Computed values

ordered CdS0.5Se0.5 (1 1 0) (I41/amd), 7.8 Å thin film | r2SCAN+SOC | IP 5.3 eV
TiTa2Ge6 (C222) | PET-OMAD-S (machine-learned potential) | Voigt–Reuss–Hill shear modulus 99.73 GPa | Young's modulus (Voigt–Reuss–Hill average) 243.4 GPa | ν_VRH 0.220 | longitudinal wave speed cL in a polycrystal 5.288 km s⁻¹ | polycrystalline shear wave velocity 3.167 km s⁻¹ | θD from elastic constants 416.7 K
NbAu2 (P6/mmm), Re substitutional on Au, x_Re = 16.7% | PBEsol+DMFT | largest lasting magnetic moment of any d shell in the paramagnetic regime 0.100 Bohr magnetons | largest instantaneous d-electron local moment 1.758 Bohr magnetons
CsB3H8 (Cmcm), neutral vacant Cs site, 72-atom simulation cell, with respect to the elemental phases | PBEsol | ΔEf 5.4 eV
KCuTe (P-6m2) | SevenNet-l3i5 (machine-learned potential) | second-order elastic constant C44 7.90 GPa | ν_VRH 0.284 | longitudinal wave speed cL in a polycrystal 3.275 km s⁻¹ | polycrystalline shear wave velocity 1.799 km s⁻¹ | θD from elastic constants 192.6 K
YRhAl4Ge2 (R-3m), neutral antisite Rh on the Ge sublattice, 32-atom simulation cell, with respect to the elemental phases | r2SCAN+SOC | ΔEf 0.4 eV
stannite Cu2HgGeTe4 | PBEsol | power reflection coefficient at 589 nm 34.06 % | index of refraction at 589 nm 3.298 | extinction coefficient k at 589 nm 1.238 | index of refraction at 193 nm 1.416 | extinction coefficient k at 193 nm 2.093
BaTiO3 (C2221), Ru substitutional on Ti (site 1 of 2), 1-in-6 replacement | PBEsol | net spin magnetic moment per cell 2 Bohr magnetons | maximum site-projected spin moment 1.137 Bohr magnetons